formula  case  functional  remark  nuclear quadrupole coupling constant C_Q of ¹⁷O [MHz]
amorphous InGaZnO4 (cooled at 3 K/ps)  O atom (bonded to 2 Ga and 1 Zn; 3.73 Å from the defect) at interstitial H (charge -1; as a hydroxyl; nearest metals Ga at 2.4 Å, In at 2.4 Å, Zn at 2.4 Å, In at 2.7 Å and Ga at 3.4 Å)  HSE06 on r²SCAN geometries  such values missed their lab check; a learned potential made the glass; metals trap two of the electrons, and in HSE06 such forms are almost never as stable as charge +1; includes a lasting rearrangement of the glass  -3.69